compound	system	theory	remark	H-H distance at the transition state (a bond that the reaction forms) [Å]	As-Si distance at the transition state (a bond that the reaction forms) [Å]	Si-H distance at the transition state (a bond that the reaction breaks) [Å]	As-H distance at the transition state (a bond that the reaction breaks) [Å]	lower bound on the transition state's imaginary frequency [cm-1]
H-terminated Si0.5Ge0.5(100)-(2×1) (one H per dimer atom)	reaction Si-H* + AsH3 → Si-AsH2* + H2, simulation cell cross-section 1.22 nm²	r²SCAN+rVV10	one random arrangement of the alloy	0.97	2.83	1.79	1.79	1032